DFT results

m-HfO2(001)/a-SiO2 heterostructure, O atom (bonded to 4 Hf at 2.17 to 2.24 Å; 3.1 Å from the defect's centre; 2.6 Å into the monoclinic HfO2 from the interface) at an O vacancy (charge -1; spin moment 1 μB; 0.8 Å into the monoclinic HfO2 from the interface) in a stack
functional: PBEsol ΔSCF on HSE06 geometries
remark: atoms' shifts narrowly missed their lab check; one small model of the interface
initial-state part of the O 1s shift (relative to the same atom without the defect): -0.22 eV
final-state (screening) part of the O 1s shift (relative to the same atom without the defect): -0.02 eV